Simulation summary

monoclinic K3 Mg3 Mn2 P9 Zn7 (Cm)
functional: r²SCAN
bulk modulus: 52 GPa

monoclinic Co1 Mn3 Ni4 (C2/m)
functional: r²SCAN
bulk modulus: 155 GPa

tetragonal Al1 B2 Fe1 Ni4 Sc2 (P4/mbm)
functional: r²SCAN
bulk modulus: 172 GPa

triclinic Mo5 O24 Ti3 Y2 (P1)
functional: r2SCAN+rVV10
bulk modulus: 62 GPa

VRh (P4/mmm)
functional: r²SCAN
bulk modulus: 254 GPa

orthorhombic As1 Ge1 Ni4 (Pnma)
functional: r²SCAN
bulk modulus: 163 GPa

tetragonal C2 Ni1 Ta2 (I4/mmm)
functional: r²SCAN
bulk modulus: 281 GPa

orthorhombic Ba1 Ni1 S2 (Cmcm)
functional: r2SCAN+rVV10
bulk modulus: 52 GPa